Calculated properties

With DFT (r2SCAN), we obtain for an In_Zn center in Zr5ZnSn3 [No. 193] (1 in 4) a cell length a of 8.702 Å, a cell parameter along the c axis of 5.913 Å, an average bond length at the dopant site (8 nearest neighbors) of 2.872 Å and a volume change per atom of 1.024 %. With hybrid DFT (HSE06), we obtain for a Ru_Mg center in ringwoodite (dimagnesium silicate) (1 in 8) a cell length a of 5.719 Å, a cell parameter along the c axis of 8.081 Å, an average bond length at the dopant site (6 nearest neighbors) of 2.113 Å and a volume change per atom of 0.984 %. Calculations on As substituting for Ge in Mg4Ir2GeSi [P-6m2] (1 in 4) with DFT (r2SCAN) yield a cell length a of 4.226 Å, a cell parameter along the c axis of 8.753 Å, an average bond length at the dopant site (3 nearest neighbors) of 2.424 Å and a volume change per atom of -0.112 %. With DFT-PBEsol, we obtain for Hf2MoO6 [No. 2] a cell length a of 3.292 Å, a lattice constant b of 4.044 Å and a cell parameter along the c axis of 7.863 Å. Calculations on Pd12Ag3Ga [P4/mmm] with DFT (r2SCAN) yield a cell length a of 3.966 Å and a cell parameter along the c axis of 15.56 Å. With DFT (r2SCAN), we obtain for a Sb_Sn center in Mg3Au4Sn [No. 229] (1 in 4) a cell length a of 6.669 Å, an average bond length at the dopant site (8 nearest neighbors) of 2.930 Å and a volume change per atom of 0.686 %. Calculations on a Ga_Sn center in ZrTiSnSe6 [No. 156] (1 in 4) with r²SCAN+D3(BJ) yield a cell length a of 3.705 Å, a cell parameter along the c axis of 18.24 Å, an average bond length at the dopant site (6 nearest neighbors) of 2.602 Å and a volume change per atom of -2.054 %. Calculations on ordered MnCl0.5I2.5 [No. 38] with r²SCAN+rVV10 yield a cell length a of 6.563 Å, a lattice constant b of 11.97 Å, a cell parameter along the c axis of 6.749 Å, a crystallographic density Dx of 4.883 g/cm³, a mean nearest-neighbour (NN) spacing of 2.644 Å and a mean Cl–neighbor distance (2 nearest neighbors) of 2.412 Å. Calculations on C substituting for As (site 1 of 2) in RuAsSe [P21] (1 in 12) with DFT (r2SCAN) yield a cell length a of 6.115 Å, a lattice constant b of 6.060 Å, a cell parameter along the c axis of 6.181 Å, an average bond length at the dopant site (4 nearest neighbors) of 2.285 Å and a volume change per atom of -0.990 %. Calculations on an Y_Ca center in CaB2H8 [No. 84] (1 in 4) with hybrid DFT (HSE06) (remark: doubtful: two programs disagree under PBEsol) yield a cell length a of 6.914 Å and a volume change per atom of 0.166 %. Calculations on ordered AgInS1.5Se0.5 [No. 5] with DFT (r2SCAN) yield a cell length a of 12.89 Å, a lattice constant b of 5.918 Å and a cell parameter along the c axis of 5.999 Å. With HSE06+D3, we obtain for Hf2TiS4Se2 [C2/m] a cell length a of 18.64 Å, a lattice constant b of 3.589 Å, a cell parameter along the c axis of 6.095 Å, a crystallographic density Dx of 5.630 g/cm³, a mean nearest-neighbour (NN) spacing of 2.500 Å and a cell angle beta (conventional cell) of 91.34 deg. With DFT (r2SCAN), we obtain for Cu14ZnSn [No. 38] a cell length a of 8.386 Å, a lattice constant b of 5.288 Å and a cell parameter along the c axis of 8.847 Å. With DFT (r2SCAN), we obtain for a Nb_Mo center in ScHfMo4 [No. 216] (1 in 16) a cell length a of 7.573 Å, an average bond length at the dopant site (6 nearest neighbors) of 2.705 Å and a volume change per atom of 0.667 %. With r²SCAN+D3(BJ), we obtain for a Sb_S center (next to 3 Zr) in ordered Hf0.5Zr0.5S0.5Se1.5 [No. 156] (1 in 6) a cell length a of 3.748 Å, an average bond length at the dopant site (3 nearest neighbors) of 2.881 Å and a volume change per atom of 0.346 %. With r²SCAN+D3(BJ), we obtain for Sn4PtS8Se2 [No. 8] a cell length a of 22.21 Å, a lattice constant b of 3.672 Å, a cell parameter along the c axis of 8.769 Å, a crystallographic density Dx of 5.206 g/cm³, a mean nearest-neighbour (NN) spacing of 2.522 Å and a cell angle beta (conventional cell) of 104.7 deg. Calculations on an Ag_Pt center in Fe2Pt [No. 227] (1 in 8) with DFT (r2SCAN) yield a cell length a of 6.795 Å, an average bond length at the dopant site (16 nearest neighbors) of 2.854 Å and a volume change per atom of 0.765 %. Calculations on ZrV15C8S8 [No. 156] with DFT (r2SCAN) yield a cell length a of 6.302 Å and a cell parameter along the c axis of 10.74 Å. Calculations on a Sc_Ti center in G-phase Ti6Co7Al16 (1 in 6) with DFT-PBEsol yield a cell length a of 11.71 Å, an average bond length at the dopant site (16 nearest neighbors) of 2.992 Å and a volume change per atom of 1.241 %. Calculations on a Cd_Mn center in CuMnTe2 [No. 115] (10% Cd) with DFT (r2SCAN) yield a cell length a of 4.280 Å, a cell parameter along the c axis of 6.093 Å, an average bond length at the dopant site (4 nearest neighbors) of 2.817 Å and a volume change per atom of 0.608 %. Calculations on an As_Al center (11-fold site) in δ-Al3Ni2 [No. 164] (1 in 18) with DFT (r2SCAN) yield a cell length a of 4.006 Å, a cell parameter along the c axis of 4.852 Å, an average bond length at the dopant site (11 nearest neighbors) of 2.670 Å and a volume change per atom of 0.006 %. With DFT (r2SCAN), we obtain for Ba4PtAg2 [C2/m] a cell length a of 16.96 Å, a lattice constant b of 4.788 Å, a cell parameter along the c axis of 7.053 Å, a crystallographic density Dx of 5.691 g/cm³, a mean nearest-neighbour (NN) spacing of 3.066 Å and a cell angle beta (conventional cell) of 102.1 deg. With DFT (r2SCAN), we obtain for Zr2Ni12Si7 [No. 147] a cell length a of 9.145 Å and a cell parameter along the c axis of 3.544 Å. With DFT-PBEsol, we obtain for Au8In [No. 12] a cell length a of 9.565 Å, a lattice constant b of 8.694 Å, a cell parameter along the c axis of 4.183 Å, a crystallographic density Dx of 17.92 g/cm³, a mean nearest-neighbour (NN) spacing of 2.869 Å and a cell angle beta (conventional cell) of 115.7 deg.